Calculated properties

Crystal & Symmetry & System & Functional & Remark & Result \\
\hline
amorphous InGaZnO4 of low density (5.53 g/cm³) & - & Ga atom (neighbours O at 1.83, 1.84 and 1.86 Å; H at 1.65 Å; nearest metal In at 3.06 Å; 1.65 Å from the defect) at an O vacancy holding two H (charge +1; as two H on metals; the missing O was bonded to 2 In, 1 Ga and 1 Zn; nearest metals Ga at 1.7 Å, Zn at 2.0 Å, In at 2.6 Å, In at 2.9 Å and Ga at 3.1 Å) & HSE06 on r2SCAN geometries & a learned potential made the glass; the structure isn't a minimum in HSE06; this form is never the stable one in HSE06 & net s spin on the atom (in its PAW sphere) 0.002 electrons; net p spin on the atom (in its PAW sphere) 0.004 electrons; net d spin on the atom (in its PAW sphere) 0.001 electrons \\
a Si dangling bond (backed by two Si and one O) near the interface of HfSiO4 on Si(001) & - & 0.6 Å into the Si from interface 2, the lower (001) face of Si against HfSiO4, total charge 0, reaction: Si• + HF → Si-F + H & LC-ωPBE & one path at one site in one model; the released atom ends up bonded, not free; an end point may not be fully relaxed; the path dips below its start; not checked against measurements & energy of the initial state relative to the neutral dangling bond alone and HF in the gas -0.14 eV \\
amorphous Al2O3 with 7.2 OH/nm² & - & reaction MoCl5 → MoCl4* + Cl* at a full inhibitor layer of methanethiol (bound by MeSH + OH* → CH3S* + H2O; 4.5 per nm²), surface cell area 1.11 nm², p = 10 Pa & transition-state theory on r2SCAN+rVV10 & not checked against measurements; from a constrained structure, not a true saddle; one patch of a glass that a learned potential made; the slab has a lower form; with estimated vibrations & log10 of the prefactor of the reaction from the adsorbed state in s⁻¹ (400 °C) 13.2; log10 of the rate constant of the reaction from the adsorbed state in s⁻¹ (400 °C) -1.7 \\
bare Cu(111) slab & - & reaction Ta(NMe2)5 → C10H29N5Ta* + H* (by C-H scission; Ta(NMe2)5 = pentakis(dimethylamido)tantalum) at a full inhibitor layer of butanethiol (bound by BuSH → C4H9S* + ½ H2; 6.1 per nm²), surface cell area 1.48 nm², p = 10 Pa & transition-state theory on rev-vdW-DF2//r2SCAN+rVV10 & not checked against measurements; a surface atom is drawn up, over an unknown barrier; from a constrained structure, not a true saddle; with estimated vibrations & log10 of the rate constant of the reaction from the adsorbed state in s⁻¹ (250 °C) -35.1 \\
beta-silicon nitride & - & Fe dopant on a Si site, isotropic average, defect density 1e20 cm-3, -2 charge state, 4 unpaired spins, electron-phonon scattering not included & r2SCAN + T-matrix and Boltzmann transport & this method missed its lab check on dopants that give free carriers; the defect's scattering is probably a little low; leaves out scattering by the defect's spin or reorientation; may not be converged in the phonon mesh; this method makes the pure crystal's conductivity far too high & added thermal resistivity at 300 K 10 m K/kW \\
amorphous HfO2 with 6.7 OH/nm² & - & reaction O-H* + Hf(NMe2)4 → O-Hf(NMe2)3* + HNMe2 (Hf(NMe2)4 = tetrakis(dimethylamido)hafnium) at a full inhibitor layer of trichloro(propyl)silane (bound by Si(nPr)Cl3 + H* → SiC3H7Cl2* + HCl; 2.5 per nm²), surface cell area 1.19 nm², p = 10 Pa & transition-state theory on optB88-vdW//r2SCAN+rVV10 & not checked against measurements; a higher saddle may lie on the way; a surface atom is drawn up, over an unknown barrier; an unconfirmed saddle; one patch of a glass that a learned potential made; with estimated vibrations & Arrhenius activation energy of the reaction from the adsorbed state (250 °C) 1.89 eV; log10 of the rate constant of the reaction from the adsorbed state in s⁻¹ (250 °C) -9.6; log10 of the reaction probability per collision (250 °C) -18.5 \\
amorphous oxide with a metal composition of In:Ga:Zn = 4:1:1 & - & O atom (bonded to 3 In; 1.62 Å from the defect) at an O vacancy holding two H (charge +2; as one H on metal and a hydroxyl; the missing O was bonded to 3 In and 1 Zn; nearest metals Zn at 1.9 Å, In at 2.1 Å, In at 2.2 Å, In at 2.4 Å and In at 3.6 Å) & r2SCAN & such values missed their lab check; a learned potential made the glass & quadrupole coupling C_Q of ¹⁷O 1.34 MHz; field-gradient asymmetry η 0.87 \\
an adlayer of AlCl on Co(0001) & - & 0.85 nm² cell & r2SCAN+rVV10//rev-vdW-DF2 & not checked against measurements; at best metastable in rev-vdW-DF2; a forced packing, past saturation; its magnetic state may differ from rev-vdW-DF2's & mean adsorption energy per adsorbate (negative if bound) (12.9 per nm²) -2.15 eV \\
hydrogenated a-C containing 36 atom % H (C96H54 supercell) & - & reaction C=C + H2O → C(OH)-CH of one molecule with one C=C bond, at one 1.33 Å bond picked as typical, with the attacked C bonded to 3 C, and the double bond's other C to 3 C at angles of 108° and 125° to the bond & r2SCAN+rVV10 & this method missed its lab check on reaction energies; the glass is a bond-switching model & reaction energy (from the free gas and the empty glass, negative if favourable) 0.53 eV \\
pseudomorphic osmium on a bare TiC (100) surface & - & - & RPBE & the same calculation in r2SCAN+rVV10 missed its lab check on wetting & energy per atom to add monolayer 1 from the unstrained bulk metal (negative if it wets) 1.67 eV; energy per atom to add monolayer 2 from the unstrained bulk metal -0.19 eV; energy per atom to add monolayer 3 from the unstrained bulk metal 0.95 eV; change in surface energy from the first monolayer, against the bulk metal 2.87 J/m²; binding energy per atom of the first monolayer against free atoms (positive if bound) 5.92 eV \\
N on O's site in amorphous Ga-Zn oxide (Ga:Zn = 2:1) & - & at an O site originally bonded to Ga at 1.85 Å, Ga at 1.90 Å, Ga at 1.90 Å & HSE06 & a learned potential made the glass; not checked against measurements, and a related check on crystals missed; one site in one model & transition level above valence band (+1/-1) 1.74 eV \\
an adlayer of atomic C on W(110) & - & 1.14 nm² cell & rev-vdW-DF2 & the surface itself rearranges; lies above a mixture of thinner and denser layers in rev-vdW-DF2 & mean formation energy per adsorbate (8.8 per nm², against CH4(g) and H2(g)) 0.96 eV; mean formation energy per adsorbate (9.7 per nm², against CH4(g) and H2(g)) 0.98 eV \\
gaseous GeH2(NCMe) & - & name: (acetonitrile)dihydridogermanium & CCSD(T)//ωB97X-D3(BJ) & not checked against measurements & vertical ionization energy 7.79 eV; adiabatic ionization energy 7.15 eV; adiabatic electron affinity (the anion is in loosely held pieces) 0.90 eV; anion vertical detachment energy (the anion is in loosely held pieces) 1.53 eV \\
pair of neutral P and Nb atoms in vacuum & - & lowest state found, E(AB) − E(A) − E(B) & scalar-relativistic CCSD(T) & not checked against measurements & interaction energy (0.6 Å apart) 665.4 eV; interaction energy (0.7 Å apart) 410.8 eV; interaction energy (0.8 Å apart) 265.2 eV; interaction energy (0.9 Å apart) 172.1 eV; interaction energy (1 Å apart) 110.4 eV; interaction energy (1.1 Å apart) 70.20 eV \\
gas-phase dissociation IrMeF2 → IrMeF + F & - & - & ωB97M-V//ωB97X-D3(BJ) & not checked against measurements; a ground state's spin is unsure & bond dissociation energy at 0 K 4.52 eV \\
Cu2O (cuprous oxide) & No. 224 & Sb dopant on a Cu site & G0W0 from r2SCAN + r2SCAN relaxation energies & spin-orbit coupling matters here, and is left out; not converged with the cell's size; not checked against measurements & transition level above valence band (+2/+1) -0.01 eV \\
single Ru adatom on monolayer MoS2 under 3% of biaxial tension & - & - & transition-state theory on HSE06//r2SCAN+rVV10 with r2SCAN+rVV10's prefactor & the same calculation in r2SCAN+rVV10 missed its lab check on barriers; the program warned about an electronic state & rate per path of hopping in the easiest direction (25 °C) 0.45 s⁻¹; rate per path of hopping in the easiest direction (100 °C) 190 s⁻¹; rate per path of hopping in the easiest direction (250 °C) 180000 s⁻¹; rate per path of hopping in the easiest direction (400 °C) 8.4e+06 s⁻¹ \\
the gas-phase reaction GaCp + H2O → Ga(OH) + CpH & - & - & r2SCAN-D4//PBE0-D3(BJ) & not checked against measurements & reaction enthalpy at 298 K 51.0 kJ/mol \\
dissociative electron ionisation of an isolated ZnCl2(AsH3) molecule giving neutral ZnCl(AsH3), Cl⁺ and 2 outgoing electrons & - & - & CCSD(T)//ωB97X-D3(BJ) & not checked against measurements & thermochemical threshold energy at 0 K 17.46 eV \\
hydroxylated wz-ZnO(0001) (5.6 μ-OH nm⁻²) & - & surface Zn atom (bonded to 4 O; 1.2 Å below the adsorbate-free surface's top heavy atom; one of 3 alike) beside reacted AlMe2Cl (split into C2H6Al (on O) and Cl (on Zn)), adsorbed at an areal density of 0.92/nm² & r2SCAN ΔSCF on r2SCAN+rVV10 geometries & its lab check passed, but had no case like this; the slab has an unscreened polarization field; other products may be lower & final-state (screening) part of the Zn 2p3/2 shift (relative to the substrate's own line) 0.28 eV \\
Mo(110) (clean surface) & - & surface Mo atom (bonded to H and 10 Mo, and to 2 C of the adsorbate; 0.1 Å above the adsorbate-free surface's top heavy atom) beside the adsorbed product of the step Et* → CH2=CH2* + H* (earlier: Et is adsorbed alone), adsorbed at an areal density of 0.89/nm² & r2SCAN+rVV10 & the product may have lower forms & bond length Mo-H 2.03 Å; shortest bond length Mo-Mo 2.69 Å; longest bond length Mo-Mo 3.19 Å; shortest bond length Mo-C (to the adsorbate) 2.18 Å; longest bond length Mo-C (to the adsorbate) 2.39 Å \\
aqueous cleavage of the Si-H bond of Si(SiH3)(PH2)(OH)-H (a cluster model of silicon with phosphorus) by F⁻ & - & plus 3 explicit H2O, etchant conc. 1 M, proceeding associatively & DLPNO-CCSD(T)/CBS//B3LYP-D4 plus ωB97M-V/SMD solvation & this method missed its lab check; no saddle was found, so a constrained structure stands in for it & Gibbs energy of the second transition state relative to the separated reactants (Si-H breaks, 25 °C) 94.1 kJ/mol \\
bare Ru(0001) slab & - & reaction Hf(MeCp)2Me(OMe) → Hf(MeCp)2(OMe)* + Me* (Hf(MeCp)2Me(OMe) = methoxo(methyl)bis(methylcyclopentadienyl)hafnium) at a full inhibitor layer of (dimethylamino)trimethylsilane (bound by SiMe3(NMe2) → SiC5H14N* + ½ H2; 1.9 per nm²), surface cell area 1.57 nm², p = 10 Pa & transition-state theory on optB88-vdW//r2SCAN+rVV10 & not checked against measurements; a product has no bond to the surface, and might desorb; from a constrained structure, not a true saddle; the inhibitors move aside, over an unknown barrier; the product can fall back, so it assumes a further step that takes 1 s; the top may be a constrained point on the way into the layer; with estimated vibrations & log10 of the net rate per site in s⁻¹, ignoring competing reactions (150 °C) -17.6; log10 of the net rate per site in s⁻¹, ignoring competing reactions (250 °C) -17.7; log10 of the net rate per site in s⁻¹, ignoring competing reactions (350 °C) -17.7 \\
dissociative attachment process e + IrH(CO) → H + Ir(CO)⁻ in the gas phase & - & - & r2SCAN-D4//ωB97X-D3(BJ) & not checked against measurements & thermochemical threshold energy at 0 K 1.52 eV \\
the reaction CH3C(O)CHCHCHC* → CH2C(O)CHCHCHC* + H* on Rh(211) & - & - & harmonic transition-state theory on RPBE//rev-vdW-DF2 & - & log10 of the forward rate constant in s⁻¹ (200 °C) 1.9; log10 of the forward rate constant in s⁻¹ (300 °C) 3.8; log10 of the forward rate constant in s⁻¹ (400 °C) 5.1; log10 of the backward rate constant in s⁻¹ (300 °C, per site at unit coverages) 6.1 \\
amorphous oxide with a metal composition of In:Ga:Zn = 1:1:2 & - & Ga atom (neighbours O at 1.88, 1.89, 1.91 and 2.00 Å; nearest metal Zn at 2.77 Å; 1.77 Å from the defect) with the most spin in its sphere at an O vacancy (charge +1; the missing O was bonded to 2 In and 1 Ga; nearest metals Ga at 1.8 Å, In at 2.2 Å, In at 2.2 Å, Ga at 3.3 Å and Ga at 3.5 Å) & r2SCAN & a learned potential made the glass; it may ionize in a larger cell; this form is never the stable one in HSE06 & net s spin on the atom (in its PAW sphere) 0.038 electrons; net p spin on the atom (in its PAW sphere) 0.046 electrons; net d spin on the atom (in its PAW sphere) 0.010 electrons \\
AgCdSb & F-43m & r2SCAN structure & LAK + Boltzmann transport with a constant mean free path & the same calculation in r2SCAN missed its lab check; without dispersion, so weakly bound layers or chains may lie too far apart; the mean Hall coefficient's sign depends on the scattering that is assumed & ordinary weak-field Hall coefficient at 295 K (negative if electron-like) 0.889 ×10⁻¹⁰ m³/C \\
Ti(NH3)(ads) on TiN(100) with N/Ti termination & - & - & RPBE//rev-vdW-DF2 & the same calculation in rev-vdW-DF2 missed its lab check & formation energy (against Ti(s) and NH3(g)) 1.61 eV \\
α-quartz SiO2 & P3221 & C on O's site next to C on O's site, charge -1, C1 symmetry, atom: one of the defect's two C, with 1 C and 2 Si as neighbours & r2SCAN & - & on-site force constant (stiffest axis, with all other atoms held) 40.6 eV/Å²; on-site force constant (middle axis, with all other atoms held) 31.5 eV/Å²; on-site force constant (softest axis, with all other atoms held) 7.66 eV/Å² \\
Ge(111), with one H on each top Ge atom & - & recoil ejection of GeH from the surface, kick along the outward normal to the group GeH as a whole, which has 3 Ge-Ge bonds to the surface and whose Ge lies 1.55 Å below the highest atom, 1.25 nm² cell at 0 K & r2SCAN & - & mean length of its Ge-Ge bonds to the surface (before the kick) 2.44 Å; Ge-H bond length within the group (before the kick) 1.55 Å; total Bader charge of the group (before the kick) 0.00 e \\
Cu grown pseudomorphically on Ti(0001) & - & - & r2SCAN+rVV10 & this method missed its lab check on wetting; the slab's magnetism may be an artefact & energy per atom to add monolayer 1 from the unstrained bulk metal (negative if it wets) -0.05 eV; energy per atom to add monolayer 2 from the unstrained bulk metal 0.42 eV; energy per atom to add monolayer 3 from the unstrained bulk metal 0.33 eV; change in surface energy from the first monolayer, against the bulk metal -0.10 J/m²; binding energy per atom of the first monolayer against free atoms (positive if bound) 4.18 eV; energy per atom to bury the first monolayer under the substrate's top layer 0.56 eV \\
polar orthorhombic (Pca21) ZrO2 with Y on 3.12% of the cation sites and Nb on 3.12% of the cation sites & - & stress-free, one quasi-random Zr30YNbO64 cell & r2SCAN+rVV10 & - & volume per cation site 33.98 Å³; mean polar displacement of the anions from their fluorite sites 0.287 Å \\